ωB97X-D3(BJ) gives the exchange reaction ScHCl2(g) + BH3(g) → ScH2Cl(g) + BH2Cl(g) an internuclear separation of the reacting Sc–Cl bond in the first reactant of 2.28 Å, a Sc-Cl Mayer BO (reacting bond, reactant 1) of 1.05, a Sc partial charge in the first reactant (Hirshfeld scheme) of 0.71 e, a R_B–H (reacting bond in reactant 2) of 1.20 Å, a B–H Mayer bond order in the second reactant (reacting bond) of 0.98 and a B Hirshfeld charge (reactant 2) of 0.18 e.